Calculated properties

crystal, case, method, remark, thermodynamic charge-state transition energy (+1/0) measured from the valence band top of amorphous Si3N4 [eV]
N replacing O near the interface of a SiO2 overlayer on Si3N4, "distance to interface 2 = 0.3 Å, in a-SiO2, Si coordination number 2", HISS, one site in one model; one charge is only metastable; the same calculation in HSE06 missed its lab check, -0.85